Y6MgSi2S14 (space group P3) | hybrid DFT (HSE06) | calculated energy gap: 3.09 eV; vs experimental value: Y6MgSi2S14 (hexagonal, P63): band gap 2.26 eV
La4PtAu3 (space group Pmm2) | DFT (r2SCAN) | C44: 24.7 GPa | C55: 7.4 GPa | C66: 22.9 GPa
Cr4AlSi (space group P4/mmm, tetragonal) | DFT (r2SCAN) | density of states at the Fermi energy: 0.43 per eV per atom
OsBr6F2 (space group P21/c, monoclinic) | r2SCAN+rVV10 | average electron effective mass: 2.10 m_e